Computed values

Within r²SCAN, the (100) tetragonal GePb$_{2}$ surface (I$\bar{4}$m2) (7.0 Å slab) is found to have a work function of 4.15 eV.
Within GGA-PBEsol, Hg substituting for Li (site 2 of 2) in Li2TaNbO6 (R3) (1 in 8) is found to have a lattice constant a of 5.222 Å, a lattice constant c of 13.80 Å, a mean distance from the doped site to its 6 nearest neighbours of 2.443 Å and a change in volume per atom of 3.554 %.
Within r²SCAN, a neutral Sc vacancy in wolframite-type ScTaO4 (P2/c) (24-atom cell) is found to have a net spin moment of the cell of 3 μB and a largest spin moment on one atom of 0.797 μB.
Zn3SSe2 (P3m1) was studied in PET-OMAD-S (machine-learned potential), where its volume equals 21.3 Å³ per atom.
Within LDA, Hf2TeSO10 (Pmc21) (remark: doubtful) is found to have an electron effective mass of 1.03 electron masses.
Within MACE-MPA-0+D3(BJ) (machine-learned potential), an atomically thin sheet of trigonal SnSSe (P3m1) (1 monolayer) is found to have a cleavage energy of 0.39 J/m².
the (11$\bar{2}$0) trigonal Al$_{2}$InSb$_{3}$ surface (P3m1) (4.5 Å slab) was studied in GGA-PBE, where its surface energy equals 0.37 J/m².
Within GGA-PBEsol, rhombohedral WSiC$_{2}$ (R3m) (remark: without LO-TO splitting) is found to have a highest zone-center phonon of 788 cm⁻¹.
Within GGA-PBE, the (11$\bar{2}$0) rhombohedral AlAg surface (R$\bar{3}$m) (5.9 Å slab) is found to have a mean distance to the nearest neighbour of 2.665 Å, a distance between the film's outermost nuclei of 4.351 Å and a shortest distance between two atoms of 2.636 Å.
Within GGA-PBE, Si7Ge (P-43m) is found to have a highest zone-centre vibration of the computed cell of 491.0 cm⁻¹ and an energy of mixing from Ge and Si in the Fd-3m structure of 9.553 meV/atom.
An atomically thin sheet of monoclinic ScSbSTe$_{2}$ (Cm) (1 monolayer) was studied in LDA (remark: doubtful), where its electron affinity equals 5.00 eV.
Within PET-OMat-S (machine-learned potential), $\mathrm{Hf_{Zr}}$ in rhombohedral Zr$_{2}$BC (R$\bar{3}$m) (sublattice concentration 1/14) is found to have a substitution energy of -0.08 eV.